First-principles data

| Compound | Case | Method | Remark | Adsorption energy penalty vs. the clean surface (positive = weaker binding) [eV] |
|---|---|---|---|---|
| atomic oxygen adsorbed on the Ru(0001) surface at a cyclopentadienyl precoverage of 1.9 nm⁻² | slab area 1.59 × 10⁻¹⁴ cm² per cell | rev-vdW-DF2 | this method missed its lab check on clean surfaces; the clean surface's cell may differ in width | 0.06 |